DFT results

polar orthorhombic HfO2 (Pca21), Sr–Sr complex (Sr_Hf–Sr_Hf), charge -1, spin 1/2, about C1 symmetry; PBEsol on HSE06 geometries (remark: the electron may be partly the host's own); net unpaired spin on all hafnium atoms combined: -0.01 electrons; net unpaired spin on all oxygen atoms combined: 0.98 electrons; net unpaired spin on all strontium atoms combined: 0.02 electrons